Crystal; Space group; System; Theory; Result
AlB2N3; -; 2D sheet; r2SCAN; highest phonon frequency at q = 0 for the cell used in the calculation 1199 1/cm
Si4GeC3; P-43m; -; PET-OMAD-S (machine-learned potential); "highest phonon frequency at q = 0 for the cell used in the calculation 663.2 1/cm; ΔH_mix relative to SiC (F-43m) and SiGe (F-43m) 367.8 meV per atom"